NbTaV₂O₈ in Imm2, #44, spin-restricted by DFT-PBEsol => a-axis lattice constant 6.600 angstrom, lattice parameter b 6.626 angstrom, c lattice constant 5.810 angstrom, ρ_calc 6.584 g/cc, average nearest-neighbor distance 1.934 angstrom
Ag3CuI4 in P-43m, +1.6% biaxial strain in the (110) plane by GFN1-xTB (tight binding) => directional harmonic mean hole mass ⟨1/m_h*⟩⁻¹ 0.851 mₑ, strain energy per atom 2.940 meV atom⁻¹, average in-plane stress (tensile positive) 0.873 GPa
Li2NiOF2 in P4/nmm by PBE+U => a-axis lattice constant 2.928 angstrom, c lattice constant 12.35 angstrom
LaSc2S4I in P4/mmm by DFT (r2SCAN) => elastic stiffness c13 31.91 GPa, elastic stiffness c33 75.06 GPa, elastic stiffness c44 6.95 GPa, isotropic Poisson ratio (VRH) 0.365, polycrystalline longitudinal sound velocity 4.800 km s⁻¹, transverse wave speed c_T in a polycrystalline solid 2.212 km s⁻¹
K6O2BrI in P4/mmm by GW (G0W0@PBE) => computed E_g (direct) 1.960 eV
Pd₆ScNaO₈ in Pm3̄, #200 by DFT-PBE (remark: doubtful) => polycrystalline longitudinal sound velocity 5.618 km s⁻¹, transverse wave speed c_T in a polycrystalline solid 2.585 km s⁻¹, Debye temperature (elastic) 377.6 K
In3GaSe3S, sheet, +2.4% biaxial strain in its plane by DFT (r2SCAN) => ionization energy 6.1 eV
PtS2 in P-3m1, -0.8% uniaxial strain along [1-100] by PBE0 => computed E_gap 1.1 eV [experiment: unstrained PtS2 (P-3m1): band gap 0.95 eV (layer-type structure)]
ordered CdSe₀.₂₅Te₀.₇₅ in P3m1, #156 by SCAN => E_form -0.5 eV per atom
Pt₃S₄ in Fd3̄m, #227 by DFT-PBEsol => volume 18 A^3/atom
BaSb2O6 in P-31m, -3.6% biaxial strain in the (11-20) plane, other dimensions held by DFT-PBEsol => static dielectric constant 9
SbVS4, sheet, on the lattice of SbVSe4 by DFT (LDA) => computed E_gap 0.0 eV
Sb in Pm-3m by SCAN (remark: doubtful) => density of states within about 0.2 eV of the Fermi energy 0.486 states/eV per atom
ordered WS₁.₅Se₀.₅ in Cm, #8 by HSE06@PBE => computed E_g (direct) 2.024 eV
LaSi₂NbO₈ in I4̄m2, #119, (100) in-plane biaxial strain of +1.6% by DFT-PBE (remark: doubtful: the k-points may have missed a band edge, or a crossing of bands) => conduction-band effective mass 2.75 mₑ
CuHfTeSe in R3m, #160, 8 GPa by DFT-PBEsol => volume 19 A^3/atom
NiCoGe₂ in Pmn2₁, #31, (001) in-plane biaxial strain of -2% by PET-OMAD-S (machine-learned potential) => volume 13 A^3/atom
Sr2Sc2CoO6 in Cmce by PBE+U => maximum site-projected spin moment 2.570 μ_B
WCo7 in Pmm2, +1.5% biaxial strain in the (100) plane, other dimensions held by DFT-PBE => average nearest-neighbor distance 2.501 angstrom, shortest Co–X distance (X in the first shell) 2.470 angstrom, d_max from Co to its first coordination shell 2.674 angstrom
Mn₂AsCl in P4mm, #99 by rev-vdW-DF2 (remark: not the ground state) => volume 18 A^3/atom
Al₇P₃Sb₄ in R3m, #160 by PET-MAD-S 1.6+D3(BJ) (machine-learned potential) => elastic stiffness c44 30.62 GPa, isotropic Poisson ratio (VRH) 0.275, Vickers hardness predicted by an empirical model 5.022 GPa, polycrystalline longitudinal sound velocity 5.425 km s⁻¹, transverse wave speed c_T in a polycrystalline solid 3.023 km s⁻¹, Debye temperature (elastic) 342.5 K
Sn3C2Ge in Cmc21 by DFT-PBE => density of states within about 0.4 eV of the Fermi energy 0.284 states/eV per atom
ScCuBr₄ in C2/m, #12 by PBE+D3(BJ) => ρ_calc 4.553 g/cc, average nearest-neighbor distance 2.631 angstrom, a-axis lattice constant 12.65 angstrom, lattice parameter b 3.789 angstrom, c lattice constant 6.570 angstrom, conventional-cell β 97.45 degrees
Ga₃AuLa in I4̄m2, #119 by DFT-PBE => density of states within about 0.2 eV of the Fermi energy 0.263 states/eV per atom